Calculated properties

reaction CoCp2* → Co(cyclo[CCHCHCHCH])(Cp)* + H* on Co/Si-terminated CoSi(100) precovered with 10.2 H per nm², periodic surface cell of 1.56 square nanometres
functional: r2SCAN+rVV10//rev-vdW-DF2
remark: the same calculation in rev-vdW-DF2 missed its lab check on clean surfaces' barriers; the slab's lower magnetic state isn't used; it binds differently on the clean surface
coverage-induced shift of the transition-state energy from its clean-surface value, both relative to the gas phase: 0.47 eV

N2H4* → NH2NH* + H* on Ru(0001) at a DMBD precoverage of 1.3 nm⁻², 1.59 nm² cell, dmbd: 2,3-dimethylbutadiene
functional: r2SCAN+rVV10//rev-vdW-DF2
remark: the same calculation in rev-vdW-DF2 missed its lab check on clean surfaces' barriers; the clean surface's cell may differ in width
coverage-induced shift of the transition-state energy from its clean-surface value, both relative to the gas phase: 0.30 eV

reaction Ir(MeCp)(chd)* → Ir(cyclo[CH2CHCHCHCHCH])(MeCp)* + H* on Ir(111) precovered with 5.6 CO per nm², 1.61 nm² cell, chd: 1,3-cyclohexadiene
functional: rev-vdW-DF2
remark: this method missed its lab check on clean surfaces' barriers; it binds differently on the clean surface
coverage-induced shift of the transition-state energy from its clean-surface value, both relative to the gas phase: -0.19 eV

the reaction Co(EtCp)2* → Co(cyclo[C(CHCH3)CHCHCHCH])(EtCp)* + H* on Si-terminated CoSi2(111) precovered with 8.1 H per nm², 1.49 nm² cell
functional: optB88-vdW//rev-vdW-DF2
remark: the same calculation in rev-vdW-DF2 missed its lab check on clean surfaces' barriers; the layer has a lower arrangement that the search missed; it binds differently on the clean surface
coverage-induced shift of the transition-state energy from its clean-surface value, both relative to the gas phase: 0.18 eV

CH3CH2I* → C2H5* + I* on Mo(110) precovered with 8.9 Cl/nm², periodic surface cell of 1.12 square nanometres
functional: optB88-vdW//rev-vdW-DF2
remark: the same calculation in rev-vdW-DF2 missed its lab check on clean surfaces' barriers; the barrier may be too high, as the path starts above the reactants' lowest state; the saddle is mainly another motion than the bond's breaking; it binds differently on the clean surface
coverage-induced shift of the transition-state energy from its clean-surface value, both relative to the gas phase: 2.34 eV

SiH4* → SiH3* + H* on I-precovered, Si-terminated Mo3Si(110) (6.7 I/nm²), periodic surface cell of 1.35 square nanometres
functional: r2SCAN+rVV10//rev-vdW-DF2
remark: the same calculation in rev-vdW-DF2 missed its lab check on clean surfaces' barriers; the layer rearranges into a higher form than its reference, and a lower one may exist; it binds differently on the clean surface
coverage-induced shift of the transition-state energy from its clean-surface value, both relative to the gas phase: 1.94 eV

Si3H8* → SiH3SiHSiH3* + H* step on Si-terminated TaSi2(10-12) at a CH3 precoverage of 7.9 nm⁻², periodic surface cell of 1.53 square nanometres
functional: RPBE//rev-vdW-DF2
remark: the layer has a lower arrangement that the search missed; the saddle has no imaginary mode on a rigid slab; the surface itself rearranges; counts from the reactant's rearranged layer; the top may be too high, as its layer is in a higher form than the reactant's; the saddle is mainly another motion than the bond's breaking; it binds differently on the clean surface; further bonds break past the saddle
coverage-induced shift of the transition-state energy from its clean-surface value, both relative to the gas phase: 3.03 eV

dissociation of adsorbed H2O2 into 2 adsorbed OH on Rh(111) at a Cp precoverage of 1.9 nm⁻², periodic surface cell of 1.57 square nanometres
functional: RPBE//rev-vdW-DF2
remark: the clean surface's value is doubtful; the clean surface's cell may differ in width
coverage-induced shift of the transition-state energy from its clean-surface value, both relative to the gas phase: -0.03 eV